Simulation summary

Calculations on a random alloy of Sr0.5Ba1.5Nb5O9 (space group #123) with r2SCAN yield an avg. NN spacing (Ba–O) of 2.91 Å and an avg. NN spacing (Sr–O) of 2.88 Å.
Calculations on a random alloy of Ag0.625Cu0.375AlSe2 (space group #122) with r2SCAN yield an avg. NN spacing (Cu–Se) of 2.45 Å and an avg. NN spacing (Ag–Se) of 2.64 Å.
With r2SCAN, we obtain for a random alloy of CuIn0.5Al0.5Se2 (space group #122) an avg. NN spacing (Al–Se) of 2.42 Å and an avg. NN spacing (In–Se) of 2.60 Å.
With r²SCAN+rVV10, we obtain for a random alloy of Ba4GeAs3P (space group #218) an avg. NN spacing (Ge–As) of 2.48 Å and an avg. NN spacing (Ge–P) of 2.37 Å.
With r2SCAN, we obtain for a random alloy of Ni0.5Fe0.5Si (space group #198) an average first-neighbour Fe–Fe interatomic distance of 2.74 Å, an avg. NN spacing (Fe–Ni) of 2.72 Å, an avg. NN spacing (Fe–Si) of 2.35 Å, an average first-neighbour Ni–Ni interatomic distance of 2.69 Å and an avg. NN spacing (Ni–Si) of 2.39 Å.
With r²SCAN+U, we obtain for a random alloy of Zn0.25Co0.75PtF6 (space group #148) an avg. NN spacing (Co–F) of 2.02 Å and an avg. NN spacing (Zn–F) of 2.02 Å.
Calculations on a random alloy of Cd0.257Pb0.743Te (space group #225) with r²SCAN+rVV10 (remark: The semilocal gap was 0.16 eV narrower at other k-points than at the end members' valleys, so the gap is too wide by about that) yield an avg. NN spacing (Pb–Te) of 3.23 Å and an avg. NN spacing (Cd–Te) of 3.09 Å.
With r2SCAN, we obtain for a random alloy of CuB0.75Ga0.25S2 (space group #122) an avg. NN spacing (Ga–S) of 2.25 Å and an avg. NN spacing (B–S) of 1.96 Å.
Calculations on a random alloy of V0.062Zr0.938O2 (space group #14) with r2SCAN yield an avg. NN spacing (Zr–O) of 2.16 Å and an avg. NN spacing (V–O) of 2.09 Å.
With r²SCAN+rVV10, we obtain for a random alloy of Pb0.062Cd0.938S (space group #186) an avg. NN spacing (Cd–S) of 2.54 Å and an avg. NN spacing (Pb–S) of 2.80 Å.
With r2SCAN, we obtain for a random alloy of Zr2Si0.75Ni0.25 (space group #140) an avg. NN spacing (Zr–Si) of 2.82 Å, an avg. NN spacing (Zr–Ni) of 2.80 Å, an average first-neighbour Si–Si interatomic distance of 2.69 Å, an avg. NN spacing (Si–Ni) of 2.63 Å and an average first-neighbour Ni–Ni interatomic distance of 2.52 Å.
With r2SCAN, we obtain for a random alloy of ZnSiP0.5As1.5 (space group #122) an avg. NN spacing (Zn–As) of 2.44 Å, an avg. NN spacing (Zn–P) of 2.38 Å, an avg. NN spacing (Si–As) of 2.36 Å and an avg. NN spacing (Si–P) of 2.28 Å.
With r2SCAN, we obtain for a random alloy of Be0.967V0.033Te (space group F-43m) an avg. NN spacing (Be–Te) of 2.45 Å and an avg. NN spacing (V–Te) of 2.67 Å.
With r2SCAN, we obtain for a random alloy of Mn0.767Mo0.233B (space group #63) an avg. NN spacing (Mo–B) of 2.29 Å and an avg. NN spacing (Mn–B) of 2.24 Å.
Calculations on a random alloy of RuHf0.767Al0.233 (space group #221) with r2SCAN yield an avg. NN spacing (Ru–Al) of 2.73 Å and an avg. NN spacing (Ru–Hf) of 2.76 Å.
Calculations on a random alloy of GdGa0.625Ti0.375O3 (space group #62) with r²SCAN+U yield an avg. NN spacing (Ti–O) of 2.04 Å and an avg. NN spacing (Ga–O) of 2.00 Å.
Calculations on a random alloy of Ir0.492Au0.508 (space group Fm-3m) with r2SCAN yield an average first-neighbour Ir–Ir interatomic distance of 2.74 Å, an avg. NN spacing (Ir–Au) of 2.86 Å and an average first-neighbour Au–Au interatomic distance of 2.83 Å.
Calculations on a random alloy of Zr0.767Ti0.233S3 (space group #11) with r²SCAN+rVV10 yield an avg. NN spacing (Ti–S) of 2.54 Å and an avg. NN spacing (Zr–S) of 2.64 Å.
With r2SCAN, we obtain for a random alloy of Mo0.75Nb0.25 (space group #229) an average first-neighbour Nb–Nb interatomic distance of 2.80 Å, an avg. NN spacing (Nb–Mo) of 2.77 Å and an average first-neighbour Mo–Mo interatomic distance of 2.75 Å.
Calculations on a random alloy of Rh0.083Sb1.917Se3 (space group #62) with r²SCAN+rVV10 yield an avg. NN spacing (Sb–Se) of 2.91 Å and an avg. NN spacing (Rh–Se) of 2.55 Å.
Calculations on a random alloy of Sc0.5Zr0.5Ge2 (space group #63) with r2SCAN yield an avg. NN spacing (Zr–Ge) of 2.90 Å and an avg. NN spacing (Sc–Ge) of 2.90 Å.
Calculations on a random alloy of Ti1.5V0.5GeC (space group P63/mmc) with r2SCAN yield an avg. NN spacing (Ti–C) of 2.12 Å and an avg. NN spacing (V–C) of 2.05 Å.
With r²SCAN+rVV10, we obtain for a random alloy of In0.5Ga0.5Se (space group R3m) an average first-neighbour In–In interatomic distance of 2.75 Å, an avg. NN spacing (In–Ga) of 2.61 Å, an avg. NN spacing (In–Se) of 2.64 Å, an average first-neighbour Ga–Ga interatomic distance of 2.47 Å and an avg. NN spacing (Ga–Se) of 2.47 Å.
With r2SCAN, we obtain for a random alloy of Hf0.25Sc0.75Al3 (space group #221) an avg. NN spacing (Sc–Al) of 2.88 Å and an avg. NN spacing (Hf–Al) of 2.88 Å.